Calculated properties

a-InGaZnO4 surface at a coverage of 6.9 OH/nm², band of the umbrella of CH3 bonded to C (mixed with the wag of CH2 bonded to C and N; 2 modes per cell) at the reacting site before the step O-SiH2(NEt2)* + H2O → O-SiH2(OH)* + HNEt2 (earlier: SiH2(NEt2)2 binds at O-H and loses NEt2 as HNEt2), 1.2 nm² cell by rev-vdW-DF2 (remark: not checked against measurements; one small patch, and a learned potential made the glass) -> infrared intensity (per cell, field normal to the surface) 1.9 km/mol
monoclinic (P21/c) HfO2 with Ba on 3.12% of the cation sites and Mo on 3.12% of the cation sites, stress-free, one quasi-random Hf30BaMoO64 cell by r²SCAN+rVV10 -> mean Bader charge of Ba 1.53 e, mean Bader charge of Hf 2.72 e, mean Bader charge of Mo 2.84 e, mean Bader charge of O -1.34 e
Si2N2O (disilicon dinitride oxide) (Cmc2_1), interstitial Mo diffusion, path: the lowest for long-range travel along one line, charge +2 by DFT-HSE06 (remark: not checked against measurements) -> migration barrier 0.47 eV
ZnSe (F-43m) with Cl on 1.56% of the Se sites (3.4×10²⁰ cm⁻³), periodic array of neutral dopants, at the undoped r2SCAN lattice, no spin-orbit coupling by DFT-r2SCAN (remark: not checked against measurements) -> dopant scattering potential for electrons (rms matrix element times cell volume, between states 0.48 Å⁻¹ apart and 0.94 eV from the band edge) 97 eV Å³
theta-alumina (C2/m), N_{O}-H_{i} associate, charge -1, spin 1/2, on the O site with 3 Al at a mean 1.83 Å, about Cs symmetry, nucleus: Al with 6 O at 1.78 to 2.03 Å, 4.69 Å from the atom with the most spin by DFT-HSE06 (remark: this charge is never the stable one) -> quadrupole coupling eQVzz/h of ²⁷Al -8.77 MHz, field-gradient asymmetry η 0.49, net spin on the atom (in its Voronoi cell) 0.013 electrons, net s spin on the atom (in its PAW sphere) 0.008 electrons, net p spin on the atom (in its PAW sphere) 0.005 electrons, net d spin on the atom (in its PAW sphere) 0.001 electrons
MoC (P-6m2), Cd migration by the vacancy mechanism, on C's site, paired with a vacancy of C by PBEsol on r²SCAN geometries (remark: not checked against measurements; the host rearranges differently round the pair and the lone vacancy) -> solute-vacancy binding energy (positive if they attract) 0.55 eV
a-SiO2 with OH coverage of 4.1 nm⁻², N atom (in C2H6NZr; bonded to 2 C and Zr) of the adsorbed product of the step O-H* + (O)2Zr(NMe2)2* → (O)3Zr(NMe2)* + HNMe2 (earlier: Zr(NMe2)4 binds at O-H and loses NMe2 as HNMe2, then the grafted group loses NMe2 as HNMe2 to another O-H), coverage 0.69 per nm² by HSE06 ΔSCF on r²SCAN+rVV10 geometries (remark: not checked against measurements; one small patch, and a learned potential made the glass; the surface is metastable, as it has a lower form; the product may have lower forms) -> core-level N 1s binding-energy shift (relative to N bonded to 2 C and Zr in gaseous Zr(NMe2)4) 1.07 eV
gas-phase silylation Rh(hfac)(CO)2 + SiHCl3 → Rh(SiCl3)(CO)2 + Hhfac, Hhfac: hexafluoroacetylacetone (enol), hfac: hexafluoroacetylacetonate by r²SCAN-D4//ωB97X-D3(BJ) (remark: not checked against measurements; an atom bridges the metal and another atom in the product) -> reaction enthalpy at 298 K 102.8 kJ/mol
ZrN (zirconium nitride) (Fm-3m), mode I cleavage on (210), with a stepped cut in a cell of 4.59 × 10.25 Å by PBEsol on rescaled r²SCAN geometries (remark: not checked against measurements; may be of another magnetic state) -> relaxed work of separation (both faces together, for the lowest structure found in r2SCAN) 4.46 J/m²
adsorbate-free rutile-type TiO2(110), ordered monolayer of the phosphonic acid C4H11O3P (R-PO(OH)2 → RPO3H* + H*, R = butyl, H* on a surface anion), 3.49 molecules per nm², 2 per cell by optB88-vdW on rev-vdW-DF2 geometries (remark: not checked against measurements; sensitive to the slab's thickness; protons moved, so the layer isn't quite the equation's product) -> reaction energy per molecule (from the uncoated surface and the gas, negative if favourable) -2.87 eV
wurtzite GaN (P63mc), F on N's site next to Fe on Ga's site, charge +1, spin 2, about Cs symmetry, nucleus: Ga with 4 N at 1.94 to 1.96 Å, 2.88 Å from the atom with the most spin, mean of 2 alike by DD-PBE0 on HSE06 geometries (remark: the isotropic part lacks core polarization) -> isotropic ⁶⁹Ga hyperfine coupling a 9.58 MHz, axial ⁶⁹Ga hyperfine coupling b (A∥ = a + 2b) 0.87 MHz
amorphous oxide of Ga and Zn in the atomic ratio 1:1, Ga atom (bonded to 4 O; 2.36 Å from the defect) at interstitial H (charge -1; as a hydroxyl; nearest metals Ga at 2.4 Å, Zn at 2.5 Å, Zn at 2.5 Å, Ga at 2.8 Å and Ga at 3.0 Å) by LAK on r²SCAN geometries (remark: such values missed their lab check; a learned potential made the glass; metals trap two of the electrons) -> quadrupole coupling C_Q of ⁷¹Ga -19.6 MHz